In6TeSe2S12 (I4/m) was studied in PET-OMat-S (machine-learned potential), where its second-order elastic constant C11 equals 39.10 GPa, its second-order elastic constant C12 equals -10.25 GPa, its second-order elastic constant C13 equals 4.60 GPa, its second-order elastic constant C33 equals 73.93 GPa, its second-order elastic constant C44 equals -19.28 GPa and its maximum zone-centre vibrational frequency of the computational cell equals 337.8 cm-1.
A (010) slab of ordered Ge0.75Si0.25 (Pmm2) (film thickness: 19.5 Å, termination: H) was studied in r2SCAN+D3(BJ), where its E_vac − E_VBM equals 4.27 eV.
Within PBEsol+D3(BJ), a Sb_Te center (site 3 of 4) in Cd5ZnTe6 (cadmium zinc telluride) (R3) (1/12 substitution) (remark: doubtful: it includes the strain energy of another functional's geometry) is found to have a substitutional energy of 1.52 eV.
Ca2ZrO4 (Pbam) was studied in DFT-HSE06, where its enthalpy of formation equals -3.31 eV per atom.
Zr2MoGe2 (zirconium molybdenum germanide) (P4/mbm) was studied in DFT-r2SCAN, where its enthalpy of formation equals -0.75 eV per atom.
Ba2PbSc4O9 (barium lead scandium oxide) (R-3m) was studied in AM05 (remark: doubtful: it includes the strain energy of another functional's geometry), where its ΔH_mix relative to Ba3Sc4O9 (R-3m) and Pb3Sc4O9 (R-3m) equals 27.71 meV per atom.
Within rMS-RPBEl, a (10-10) slab of La3CrAl3Ge2 (lanthanum chromium aluminum germanide) (P-62m) (18.6 Å thick layer) is found to have a work function φ of 2.44 eV.
the Mg-Y compound Mg3Y2 (P4/mmm) was studied in OFR2, where its density of states within about 0.4 eV of the Fermi energy equals 0.836 states/eV per atom.
Within AM05, a V_Mg⁰ center in Mg-Rh-Ni compound Mg4RhNi (I422) (24-atom supercell, referenced to the pure elements) (remark: doubtful: it includes the strain energy of another functional's geometry) is found to have a formation enthalpy of 2.27 eV.
A (100) slab of Nb-Rh compound Nb3Rh7 (C2/m) (20.6 Å thick layer) was studied in HSE12s, where its work function φ equals 3.99 eV.
A Bi_Sn center in SnTiO3 (tin titanium oxide) (Pm) (1/6 substitution) was studied in DFT-r2SCAN, where its lattice parameter a equals 3.811 Å, its unit-cell parameter b equals 3.817 Å, its lattice parameter c equals 4.549 Å, its average nearest-neighbor distance at the 4-coordinate dopant site equals 2.368 Å and its change in cell volume per atom equals 0.122 %.
A (110) slab of Hf-Cu-Zn compound Hf4CuZn (P4/mmm) (8.9 Å thick layer) was studied in DFT-r2SCAN, where its surface energy equals 2.07 J m⁻².